Within PBEsol, from the optical spectrum, AlHo5In3 (P63/mcm) (wavelength: 633, thickness: 10) is found to have a Drude plasma frequency of 1.86 eV.

Within r2SCAN+rVV10, from the optical spectrum, CoGa2Mg (I4/mmm) is found to have a Drude plasma frequency of 4.52 eV.

Within r2SCAN, from the optical spectrum, Ga9Mg3O16 (P-4m2) is found to have a Drude plasma frequency of 2.02 eV.

Within r2SCAN, from the optical spectrum, AgCa4O5 (I4/m) is found to have a Drude plasma frequency of 2.07 eV.

Mg6N4O5TaTi2 (P-3m1) was studied in r2SCAN, from the optical spectrum, where its Drude plasma frequency equals 3.36 eV.

Within r2SCAN+rVV10, from the optical spectrum, CuIr2Ni2 (C2/m) is found to have a Drude plasma frequency of 4.34 eV.

Within r2SCAN, from the optical spectrum, Ti8O5N3F8 (Pmmm) is found to have a Drude plasma frequency of 3.20 eV.

Within r2SCAN, from the optical spectrum, Ge2Li3Sn3 (P63/mcm) is found to have a Drude plasma frequency of 6.16 eV.

Within r2SCAN, from the optical spectrum, RuTa2W (Fm-3m) is found to have a Drude plasma frequency of 3.85 eV.

Within r2SCAN, from the optical spectrum, Sc8N7 (Fm-3m) is found to have a Drude plasma frequency of 2.86 eV.

BrOTh (P4/nmm) was studied in r2SCAN+rVV10, from the optical spectrum, where its Drude plasma frequency equals 2.29 eV.

Within r2SCAN, from the optical spectrum, Al4W (Cm) is found to have a Drude plasma frequency of 2.25 eV.

Within r2SCAN, from the optical spectrum, Al7Ga2Li11 (R-3m) is found to have a Drude plasma frequency of 3.91 eV.

AsHo3SSe (Imm2) was studied in r2SCAN+rVV10, from the optical spectrum, where its Drude plasma frequency equals 5.41 eV.

LaPt2Sr7 (R-3m) was studied in r2SCAN, from the optical spectrum, where its Drude plasma frequency equals 1.83 eV.

N3TaTi2 (P63/mmc) was studied in r2SCAN, from the optical spectrum, where its Drude plasma frequency equals 3.29 eV.